Computed values

At the hybrid DFT (HSE06) level, CoMo (P4/mmm) (+1% (001) biaxial strain) shows an average DOS within approximately ±0.2 eV of the Fermi level of 0.408 states/eV per atom, an average Fermi velocity of 8.453 10⁵ m/s, an E_strain of 4.564 meV/atom and a ⟨σ_∥⟩ (tension positive) of 5.958 GPa.

At the HISS level, GaIn₃N₅Sc (R3m) (-1.5% (0001) biaxial strain) shows a computed direct band gap of 2.225 eV, an E_strain of 6.836 meV/atom and a ⟨σ_∥⟩ (tension positive) of -5.261 GPa.